Computed values

ωB97X-D3(BJ) gives the ligand-exchange pathway from HfHCl3 + SiH4 to HfH2Cl2 + SiH3Cl in the gas phase a first reactant's reacting Hf–Cl bond length of 2.32 angstrom, a Hf-Cl Mayer BO (reacting bond, reactant 1) of 1.16, a Hirshfeld charge q_Hf in reactant 1 of 0.66 e, a length of the silicon–hydrogen bond that reacts in the second reactant of 1.48 angstrom, a Mayer bond order of the reacting Si-H bond in the second reactant of 0.96 and a Hirshfeld charge on Si in the second reactant of 0.29 e.